First-principles data

The (11-20) face of InAl3As3Sb in #156 (8.3 Å film) was studied in DFT (r2SCAN), where its surface energy σ equals 0.58 J/m2. Within DFT-PBEsol, the (1 1 0) face of Zr2Pt2GaSb in #122 (6.6 Å film) is found to have a surface energy σ of 1.87 J/m2.